DFT results

When orthorhombic Cu$_{2}$PtY$_{3}$Cd$_{2}$Mg [Amm2] is calculated with r2SCAN, the V/N is 21.3 Å³/atom.

When a neutral H interstitial in Ca2NbN3 [Cmc21] (36-atom cell) is calculated with HSE06, the calculated widest DOS gap near the Fermi level E$_{F}$ is 2.663 eV, the calculated energy separation between the highest filled and lowest empty states is 0.809 eV, the cell spin magnetic moment is 1 μ_B and the maximum atom-resolved spin moment is 0.193 μ_B.

We ran r2SCAN on the tetragonal CdCu$_{2}$SiS$_{4}$ (100) surface [I$\bar{4}$2m] (t$_{film}$ = 10.8 Å) and found that its E$_{vac}$ − E$_{CBM}$ is 4.97 eV.

We ran r2SCAN on the (110) surface of Pb4GeTe5 [I4] (7.1 Å film) and found that its E$_{vac}$ − E$_{CBM}$ is 3.35 eV.

We ran r2SCAN on the tetragonal NiIr$_{4}$Ru$_{4}$ (100) surface [I4/mmm] (t$_{film}$ = 8.0 Å) and found that its surface energy σ is 3.22 J/m².

We ran HSE06 on monoclinic Al$_{7}$Mg$_{4}$Ge [C2] (intermediate defect pair) (remark: doubtful: it includes the strain energy of another functional's geometry) and found that its defect pairing energy (negative when pairing is favourable) is 0.058 eV.

We ran r2SCAN on the (010) surface of BaZnIn [C2/m] (7.5 Å film) (remark: doubtful: it includes the strain energy of another functional's geometry) and found that its surface energy σ is 0.60 J/m².

When Ag substituting for Mn in rock-salt MnN [Fm-3m] (1 in 16) is calculated with HSEsol (remark: not the ground state), the average DOS within approximately ±0.4 eV of the Fermi level is 0.201 states/eV per atom, the spin polarisation of the electronic states near the Fermi level is 92.52 %, the cell spin magnetic moment is 58 μ_B and the maximum atom-resolved spin moment is 3.816 μ_B.

We ran r2SCAN on rhombohedral Cr$_{2}$Ti$_{2}$C$_{3}$N [R$\bar{3}$m] and found that its average DOS within approximately ±0.4 eV of the Fermi level is 0.520 states/eV per atom.

We ran vdW-DF-cx on the $\mathrm{Pb_{As}}$ defect in monoclinic Sb$_{2}$AsS$_{2}$ [C2/m] (1 in every 6 substituted) (remark: doubtful: it includes the strain energy of another functional's geometry) and found that its energy of substitution is 0.94 eV.

We ran r2SCAN on TaPd2 [I4/mmm] and found that its formation enthalpy is -0.45 eV per atom.

We ran PET-OMat-S (machine-learned potential) on the tetragonal AlBN$_{2}$ (100) surface [P$\bar{4}$m2] (t$_{film}$ = 4.2 Å) and found that its surface energy σ is 2.23 J/m².

We ran r2SCAN on hexagonal AlZrMg [P$\bar{6}$2m] and found that its lattice parameter a is 7.887 angstrom, its lattice constant c is 3.321 angstrom, its crystallographic density D$_{x}$ is 3.968 g/cm³, its average nearest-neighbor distance is 2.864 angstrom and its minimum nearest-neighbour distance is 2.798 angstrom.

We ran r2SCAN on the $\mathrm{Si_{Al}}$ defect in tetragonal AlHf$_{2}$ [I4/mcm] (with 25% silicon) and found that its average DOS within approximately ±0.4 eV of the Fermi level is 0.867 states/eV per atom.

We ran PBEsol on orthorhombic Ga$_{4}$IrCo$_{3}$ [Pmmm] and found that its K$_{0}$ is 209 GPa.

When tetragonal CuLa$_{2}$LiO$_{2}$S$_{2}$ [P$\bar{4}$m2] is calculated with DSH, the calculated widest DOS gap near the Fermi level E$_{F}$ is 3.965 eV and the calculated energy separation between the highest filled and lowest empty states is 3.965 eV.